ZnTiCS (R3m) by SevenNet-l3i5 (machine-learned potential) → formation enthalpy -0.10 eV per atom